{"compound": "Ba6NSe2I3", "space_group": "C2/m, No. 12", "method": "r²SCAN+rVV10", "Vzz(N) [×10²¹ V/m²]": 0.72, "η of the EFG at N": 0.33, "absolute value of the nuclear quadrupole coupling constant of nitrogen [MHz]": 0.357, "highest nuclear quadrupole resonance frequency of nitrogen [MHz]": 0.297, "Vzz(Se) [×10²¹ V/m²]": 0.90, "η of the EFG at Se": 0.13}
{"compound": "scandium tin nitride Sc7Sn3N2", "space_group": "I4/mmm, No. 139", "method": "r²SCAN", "Vzz(N) [×10²¹ V/m²]": 0.88, "η of the EFG at N": 0.00, "absolute value of the nuclear quadrupole coupling constant of nitrogen [MHz]": 0.434, "highest nuclear quadrupole resonance frequency of nitrogen [MHz]": 0.326}
{"compound": "C4H7CuNO5", "space_group": "P21/c", "method": "r²SCAN+rVV10", "Vzz(N) [×10²¹ V/m²]": -6.46, "η of the EFG at N": 0.48, "absolute value of the nuclear quadrupole coupling constant of nitrogen [MHz]": 3.19, "highest nuclear quadrupole resonance frequency of nitrogen [MHz]": 2.77, "Vzz(Cu) [×10²¹ V/m²]": -13.3, "η of the EFG at Cu": 0.36}
{"compound": "calcium magnesium germanide Ca3Mg4Ge4", "space_group": "Immm, No. 71", "method": "r²SCAN", "Vzz(Mg) [×10²¹ V/m²]": -0.51, "η of the EFG at Mg": 0.47, "absolute value of the nuclear quadrupole coupling constant of magnesium [MHz]": 2.48, "highest nuclear quadrupole resonance frequency of magnesium [MHz]": 0.715}
{"compound": "Pt-Au-Zn compound PtAuZn", "space_group": "P2/m, No. 10", "method": "r²SCAN", "Vzz(Zn) [×10²¹ V/m²]": -1.37, "η of the EFG at Zn": 0.35, "absolute value of the nuclear quadrupole coupling constant of zinc [MHz]": 4.05, "highest nuclear quadrupole resonance frequency of zinc [MHz]": 1.19}
{"compound": "tin telluride SnTe2", "space_group": "Ibam, No. 72", "method": "r²SCAN+rVV10", "Vzz(Sn) [×10²¹ V/m²]": 1.97, "η of the EFG at Sn": 0.23, "Vzz(Te) [×10²¹ V/m²]": -60.6, "η of the EFG at Te": 0.27}
{"compound": "strontium platinum bromide Sr2PtBr", "space_group": "P21/m, No. 11", "method": "r²SCAN+rVV10", "Vzz(Br) [×10²¹ V/m²]": -1.16, "η of the EFG at Br": 0.50, "absolute value of the nuclear quadrupole coupling constant of bromine [MHz]": 8.66, "highest nuclear quadrupole resonance frequency of bromine [MHz]": 4.51}
{"compound": "CsTlPuCl6", "space_group": "Cc", "method": "r²SCAN+U", "Vzz(Cs) [×10²¹ V/m²]": -0.40, "η of the EFG at Cs": 0.79, "absolute value of the nuclear quadrupole coupling constant of cesium [MHz]": 0.033, "highest nuclear quadrupole resonance frequency of cesium [MHz]": 0.007, "Vzz(Tl) [×10²¹ V/m²]": 3.19, "η of the EFG at Tl": 0.59}
{"compound": "ScNi4Sn", "space_group": "F-43m", "method": "r²SCAN", "Vzz(Sc) [×10²¹ V/m²]": 0.00, "Vzz(Ni) [×10²¹ V/m²]": -4.81, "η of the EFG at Ni": 0.00, "absolute value of the nuclear quadrupole coupling constant of nickel [MHz]": 18.9, "highest nuclear quadrupole resonance frequency of nickel [MHz]": 9.43, "Vzz(Sn) [×10²¹ V/m²]": 0.00}
{"compound": "tungsten nitride WN", "space_group": "Pm-3m, No. 221", "method": "r²SCAN", "Vzz(W) [×10²¹ V/m²]": 2.41, "η of the EFG at W": 0.00, "Vzz(N) [×10²¹ V/m²]": 0.30, "η of the EFG at N": 0.00, "absolute value of the nuclear quadrupole coupling constant of nitrogen [MHz]": 0.147, "highest nuclear quadrupole resonance frequency of nitrogen [MHz]": 0.111}
{"compound": "Ti-Ni-Ga compound Ti4Ni2Ga5", "space_group": "P2/m, No. 10", "method": "r²SCAN", "Vzz(Ni) [×10²¹ V/m²]": 3.52, "η of the EFG at Ni": 0.44, "absolute value of the nuclear quadrupole coupling constant of nickel [MHz]": 13.8, "highest nuclear quadrupole resonance frequency of nickel [MHz]": 7.12}
{"compound": "indium aluminum arsenide InAl3As4", "space_group": "P-43m, No. 215", "method": "r²SCAN", "Vzz(In) [×10²¹ V/m²]": 0.00, "Vzz(Al) [×10²¹ V/m²]": -0.59, "η of the EFG at Al": 0.00, "absolute value of the nuclear quadrupole coupling constant of aluminum [MHz]": 2.11, "highest nuclear quadrupole resonance frequency of aluminum [MHz]": 0.632, "Vzz(As) [×10²¹ V/m²]": 2.36}
{"compound": "lithium cerium yttrium telluride Li3CeY2Te6", "space_group": "C2/m, No. 12", "method": "r²SCAN+rVV10", "Vzz(Y) [×10²¹ V/m²]": -0.34, "η of the EFG at Y": 0.30}
{"compound": "chromium uranium fluoride CrUF6", "space_group": "C2/m, No. 12", "method": "r²SCAN+U", "Vzz(Cr) [×10²¹ V/m²]": -6.48, "η of the EFG at Cr": 0.01, "absolute value of the nuclear quadrupole coupling constant of chromium [MHz]": 23.5, "highest nuclear quadrupole resonance frequency of chromium [MHz]": 11.7}
{"compound": "cesium thallium ruthenium oxide CsTlRuO4", "space_group": "I-4, No. 82", "method": "r²SCAN+rVV10", "Vzz(Ru) [×10²¹ V/m²]": 2.93, "η of the EFG at Ru": 0.00, "absolute value of the nuclear quadrupole coupling constant of ruthenium [MHz]": 32.6, "highest nuclear quadrupole resonance frequency of ruthenium [MHz]": 9.78, "Vzz(O) [×10²¹ V/m²]": 9.08, "η of the EFG at O": 0.03}
{"compound": "La5RuSn2", "space_group": "Pbam", "method": "r²SCAN", "Vzz(Ru) [×10²¹ V/m²]": 16.3, "η of the EFG at Ru": 0.38, "absolute value of the nuclear quadrupole coupling constant of ruthenium [MHz]": 181, "highest nuclear quadrupole resonance frequency of ruthenium [MHz]": 52.8, "Vzz(Sn) [×10²¹ V/m²]": 5.84, "η of the EFG at Sn": 0.11}